DFT results

[r2SCAN] LiInSn2O6 (space group R3): volume = 11.7 Å³ per atom
[PBEsol] ordered Ta1.5Nb0.5W (space group P4/mmm, #123): volume = 16.9 Å³ per atom
[PBEsol] ordered Al2Ge0.5Sn0.5O5 (space group Amm2, #38): volume = 10.5 Å³ per atom
[SevenNet-l3i5 (machine-learned potential)] CuAg2SiS4 (space group I-4, #82): volume = 20.5 Å³ per atom
[r²SCAN+rVV10] AlAg2NaF6 (space group R-3, #148): volume = 12.1 Å³ per atom
[r²SCAN+D3(BJ)] Zr3S3Se2Te (space group P3m1, #156), -0.8% (0001) biaxial strain: volume = 24.6 Å³ per atom
[MACE-MPA-0 (machine-learned potential)] BSi2As (space group I-42d, #122), -0.75% (001) biaxial strain: volume = 16.0 Å³ per atom
[PBEsol] RhVNb2 (space group P4/mmm, #123), +1.5% (001) biaxial strain: volume = 15.6 Å³ per atom